Calculated properties

## Cu3Ni2Zn (P6/mmm, #191)
PET-OMat-S (machine-learned potential) results
elastic stiffness c44: 52.09 GPa
polycrystalline Poisson's ratio ν (Hill average): 0.302
polycrystalline longitudinal sound velocity: 5.231 km s⁻¹
polycrystalline transverse sound velocity: 2.785 km s⁻¹
Θ_D (elastic): 394.5 K

## Cs3FCl2 (P-3m1, #164)
DFT-PBEsol results
Voigt–Reuss–Hill shear modulus: 7.22 GPa
modulus of elasticity (Hill average): 19.01 GPa
elastic stiffness c11: 24.23 GPa
elastic stiffness c12: 12.15 GPa
elastic stiffness c13: 14.35 GPa